HSE06 run on AlN, Mo in an interstitial position finished: shortest Mo–N separation, defect charge +3 = 2.04 Å, shortest Mo–N separation, defect charge +2 = 2.06 Å, shortest Mo–N separation, defect charge +1 = 2.18 Å, shortest Mo–N separation, defect charge 0 = 2.20 Å
HSE06 run on ZnTe, Ti in an interstitial position (remark: a lower state may be missing; a further charge may be stable; this method missed its lab check) finished: highest stable charge state = 2 e, minimum stable charge state = 0.00 e
rev-vdW-DF2 run on reaction Ru(EtCp)(dmpd)(g) + 2 CH3OH(g) → Ru(s) + 7 C2H4(g) + 2 CO(g), dmpd: 2,4-dimethylpentadienyl (remark: this method missed its lab check, putting depositions too far uphill) finished: E_elec(products) − E_elec(reactants) = 5.51 eV, free energy of reaction, ΔG_r, at 200 °C and a partial pressure of 1 bar for each gas = 0.19 eV, free energy of reaction, ΔG_r, at 300 °C and a partial pressure of 1 bar for each gas = -0.80 eV, free energy of reaction, ΔG_r, at 400 °C and a partial pressure of 1 bar for each gas = -1.77 eV
HSE06 on r²SCAN geometries run on amorphous InGaZnO₄ cooled from the melt at 3 K/ps, H atom (neighbours Ga at 1.58 Å (which has 3 O), Zn at 2.04 Å (3 O); nearest O at 2.35 and 2.63 Å) at interstitial H (charge -1; as H on metal; nearest metals Ga at 1.6 Å, Zn at 2.0 Å, Ga at 2.7 Å, Ga at 2.8 Å and Zn at 3.0 Å) (remark: such values missed their lab check, which had only other elements; a learned potential made the glass; usually not the lowest form at this charge) finished: ²H NMR quadrupolar coupling parameter C_Q = 0.081 MHz, η_Q = 0.08
PBEsol run on Mg/Si co-doped zinc-blende GaN (16.7% Mg and 16.7% Si, as fractions of cation sites), fully relaxed, single Ga₃₂Mg₈Si₈N₄₈ SQS (remark: not checked against measurements) finished: lattice parameter a = 4.471 Å
r2SCAN run on amorphous Ga-Zn-O with Ga:Zn = 5:1, Ga atom (bonded to 4 O; 2.33 Å from the defect) at interstitial H (charge -1; as a hydroxyl; nearest metals Ga at 2.3 Å, Zn at 2.8 Å, Ga at 3.0 Å, Ga at 3.1 Å and Ga at 3.1 Å) (remark: not checked against measurements; a learned potential made the glass; metals trap two of the electrons, and in HSE06 such forms are almost never as stable as charge +1; without the cell's charged background, about 0.2 eV higher per unit of positive charge; with the core hole its sign may differ) finished: Ga 1s binding energy shift without final-state effects, relative to the Ga average in the defect-free film = 0.26 eV, initial-state chemical shift of the Ga 1s XPS binding energy from the same atom's defect-free value = -0.15 eV
ωB97M-V/SMD//B3LYP-D4 run on aqueous cleavage of the Ge-O bond of Ge(OH)2F-OSiH3 (a cluster model of SiGe's oxide) by H2O2 (keeping its O-O bond), 3 additional explicit H₂O, etchant at 1 mol L⁻¹, associative reaction path (remark: this method missed its lab check) finished: Gibbs energy change ΔG for forming the prereaction complex from the separated reactants at 25 °C = 22.0 kJ/mol, G_rel of the Ge–O bond-forming, H-transfer transition state TS1 (25 °C, zero at separated reactants) = 33.3 kJ/mol, ΔG of the first intermediate (adduct) vs. separated reactants at 25 °C = 25.8 kJ/mol, relative Gibbs energy of TS2 (hydrogen transfer, 25 °C, separated reactants as zero) = 40.2 kJ/mol, free energy of intermediate 2 (an adduct) with respect to the isolated reactants at 25 °C = 38.8 kJ/mol, free energy of the third transition state (Ge-O bond breaking) with respect to the isolated reactants at 25 °C = 51.8 kJ/mol
r²SCAN+rVV10 run on diffusion of the Si vacancy in bulk CoSi2 (remark: the same calculation in r2SCAN missed its lab check) finished: migration barrier E_m = 1.93 eV
ωB97M-V//ωB97X-D3(BJ) run on loss of Br⁺ from gas-phase NClBr⁺ leaving neutral NCl (remark: not checked against measurements) finished: fragmentation energy at 0 K = 3.28 eV
ωB97X-D3(BJ) run on gaseous SiF(NH2)⁺, doublet, cation of: amidofluorosilicon finished: Hirshfeld charge q(Si) = 0.90 e, Hirshfeld charge q(F) = -0.09 e, amido ligand charge (Hirshfeld) = 0.19 e, Hirshfeld spin population on the Si atom = 0.81, Hirshfeld spin population on the F atom = 0.08, Hirshfeld N_α − N_β for the amido ligand = 0.11
LAK on r²SCAN geometries run on amorphous In-Ga-Zn oxide (In:Ga:Zn = 4:1:1), O atom (bonded to 3 In and 1 Zn; 3.68 Å from the defect) at an O vacancy holding one H (charge +1; as H on metal; the missing O was bonded to 2 In, 1 Ga and 1 Zn; nearest metals Ga at 2.0 Å, Zn at 2.2 Å, In at 2.4 Å, In at 2.6 Å and In at 2.8 Å) (remark: such values missed their lab check; a learned potential made the glass) finished: nuclear quadrupole coupling constant C_Q of ¹⁷O = 1.03 MHz
transition-state theory on rev-vdW-DF2//r²SCAN+rVV10 run on a-Al₂O₃ (7.2 OH/nm²), MoO2Cl2 adsorbed on a full inhibitor layer of acetic acid (bound by AcOH + OH* → C2H3O2* + H2O; 5.4 per nm²), less one molecule per cell,, slab cell with a surface area of 1.11 nm² (remark: not checked against measurements; one patch of a glass that a learned potential made; the reference layer relaxed to a lower form; the slab has a lower form; with estimated vibrations) finished: Arrhenius E_des for intact molecular desorption at 400 °C = 0.89 eV, decadic logarithm of the molecular desorption rate constant in s⁻¹ at 250 °C = 9.2, decadic logarithm of the molecular desorption rate constant in s⁻¹ at 400 °C = 11.2, decadic logarithm of the molecular desorption rate constant in s⁻¹ at 550 °C = 12.4
transition-state theory on r²SCAN+rVV10 run on clean (110) surface of tungsten, tetraisopropoxohafnium adsorbed on a full inhibitor layer of (dimethylamino)trimethylsilane (bound by SiMe3(NMe2) → SiC5H14N* + ½ H2; 2.0 per nm²), less one molecule per cell,, in-plane cell area 1.48 nm², pressure of the gas 10 Pa (remark: not checked against measurements; with estimated vibrations) finished: log10 of the fractional coverage of physisorbed or chemisorbed intact molecules in equilibrium with the gas at 250 °C, not counting reactions = -5.1
HSE06 (relaxed in HSE06) run on one N atom replacing one O atom in amorphous In-Ga-Zn oxide (In:Ga:Zn atomic ratio 5:1:3), fourfold O site in the pristine host, with Ga at 1.88 Å and In at 2.16, 2.18 and 2.23 Å (remark: a learned potential made the glass; not checked against measurements, and a related check on crystals missed; the RPA puts such levels lower in energy; one site in one model) finished: charge-state transition level (+/-) under the CBM = 0.49 eV
r²SCAN+rVV10 run on Si(111), H-capped at every top Si atom, with I in place of 5.2 H per nm², reaction H(surface) + HI(g) → I(surface) + H2(g), A = 1.15 nm² per surface cell (remark: this method missed its lab check on metals) finished: mean reaction energy between zero coverage and this coverage = -0.85 eV, average ΔE of reaction over the coverage range from 2.6 per nm² to the present coverage = -0.69 eV
B2GP-PLYP-D3(BJ)//ωB97X-D3(BJ) run on gas-phase EI fragmentation pathway SbCl₂I + e⁻ → SbClI + Cl⁺ + 2e⁻ (remark: not checked against measurements) finished: thermochemical threshold at 0 K = 16.12 eV